CuOsCa2O6 in Fm-3m by MACE-MPA-0 (machine-learned potential) -> lowest optical phonon at the zone centre (negative if imaginary) -239.5 cm⁻¹
trigonal W2SSeTe2 in P3m1, trigonal by SevenNet-0+D3(BJ) (machine-learned potential) -> lowest optical phonon at the zone centre (negative if imaginary) 15.21 cm⁻¹
AlB2-type YB2, (0001) biaxial strain, ε = -2% by PET-MAD-S 1.6 (machine-learned potential) -> lowest optical phonon at the zone centre (negative if imaginary) 320.8 cm⁻¹
Ba2TiTaO6 in P4/mmm by DFT (PBE) -> lowest optical phonon at the zone centre (negative if imaginary) 100.1 cm⁻¹
trigonal CaMg2Bi2 in P-3m1, trigonal by DFT (PBEsol) -> lowest optical phonon at the zone centre (negative if imaginary) 57.73 cm⁻¹
cubic Mg4ReGa in F-43m, cubic by MACE-MPA-0 (machine-learned potential) -> lowest optical phonon at the zone centre (negative if imaginary) -144.2 cm⁻¹
cinnabar-type HgSe in P3_221, trigonal, (0001) biaxial strain, ε = +1.5% by PBE+D3(BJ) -> lowest optical phonon at the zone centre (negative if imaginary) 28.81 cm⁻¹
L10 NiCu in P4/mmm, +3% biaxial strain in the (100) plane by EAM (force field) -> lowest optical phonon at the zone centre (negative if imaginary) 159.6 cm⁻¹
cubic CaNbO3 in Pm-3m, cubic, at a pressure of 20 GPa by r2SCAN meta-GGA -> lowest optical phonon at the zone centre (negative if imaginary) 63.43 cm⁻¹
trigonal ordered Al0.5Ga0.5Sb in P3m1, trigonal by DFT-LDA -> lowest optical phonon at the zone centre (negative if imaginary) 41.74 cm⁻¹
rhombohedral SrSc2TiO6 in R3, rhombohedral by rigid-ion Morse (force field) -> lowest optical phonon at the zone centre (negative if imaginary) 134.4 cm⁻¹
LiYTe2 in R-3m, on the lattice of LiSbTe2 by DFT (PBEsol) -> lowest optical phonon at the zone centre (negative if imaginary) 94.08 cm⁻¹
CuAu-ordered Ga0.5Al0.5As, uniaxial strain ∥ [001]: +1% by PET-OMat-S (machine-learned potential) -> lowest optical phonon at the zone centre (negative if imaginary) 86.70 cm⁻¹
zinc-blende ZnO, -1.5% (111) biaxial strain, out-of-plane dimension fixed by LDA+U -> lowest optical phonon at the zone centre (negative if imaginary) 446.7 cm⁻¹
cubic BaSnO3 in Pm-3m, cubic, initial space group P4mm by DFT (PBEsol) -> lowest optical phonon at the zone centre (negative if imaginary) 126.3 cm⁻¹
Sn5Si3 in P3m1 by PET-OMAD-S (machine-learned potential) -> lowest optical phonon at the zone centre (negative if imaginary) 11.95 cm⁻¹
rhombohedral Cs4HfPbCl12 in R-3m, rhombohedral by DFT (PBE) -> lowest optical phonon at the zone centre (negative if imaginary) 18.46 cm⁻¹
tetragonal KMgP in P4/nmm, tetragonal by PET-OMat-S (machine-learned potential) -> lowest optical phonon at the zone centre (negative if imaginary) 103.1 cm⁻¹
orthorhombic Mg3NiSi2O8 in Pmc2_1, orthorhombic by SevenNet-l3i5 (machine-learned potential) -> lowest optical phonon at the zone centre (negative if imaginary) 95.47 cm⁻¹
LaAu in Cmcm, at 2 GPa by SevenNet-l3i5 (machine-learned potential) -> lowest optical phonon at the zone centre (negative if imaginary) 45.43 cm⁻¹
orthorhombic Sr2PdO3 in Immm, orthorhombic, uniaxial strain ∥ [001]: +2% by PET-OMat-S+D3(BJ) (machine-learned potential) -> lowest optical phonon at the zone centre (negative if imaginary) -145.4 cm⁻¹
trigonal Sc2InN3 in P-3m1, trigonal, at a pressure of 1.5 GPa by DFT (PBE) -> lowest optical phonon at the zone centre (negative if imaginary) 115.0 cm⁻¹, mean electronic relative permittivity 9.501, long-wavelength refractive index (mean over directions) 3.082, birefringence (extraordinary less ordinary index) -0.052
tetragonal KCdBi in P4/nmm, tetragonal by DFT-LDA -> lowest optical phonon at the zone centre (negative if imaginary) 24.63 cm⁻¹
AuCu3-type ThSn3, (001) biaxial strain, ε = -2% by DFT (PBEsol) -> lowest optical phonon at the zone centre (negative if imaginary) 75.13 cm⁻¹